We ran r2SCAN meta-GGA on the cerium plutonium nitride Ce5PuN6 [C2/m, monoclinic] and found that its shortest Pu–N bond length is 2.49 Å and its shortest Ce–N bond length is 2.51 Å.

When intermetallic NiCu4Au [C2/m, monoclinic] is calculated with r2SCAN meta-GGA, the distance between nearest copper atoms is 2.49 Å, the shortest Ni–Cu bond length is 2.54 Å and the shortest Cu–Au bond length is 2.61 Å.

When the thallium calcium oxide Tl2CaO2 [R-3m, rhombohedral] is calculated with r2SCAN+rVV10, the shortest Ca–O bond length is 2.38 Å and the shortest Tl–O bond length is 2.54 Å.

We ran r2SCAN+rVV10 on the cesium rubidium silver antimonide CsRb3Ag2Sb2 [Pm, monoclinic] and found that its shortest Ag–Sb bond length is 2.69 Å, its shortest Rb–Sb bond length is 3.70 Å, its distance between nearest rubidium atoms is 3.75 Å and its shortest Cs–Rb bond length is 3.76 Å.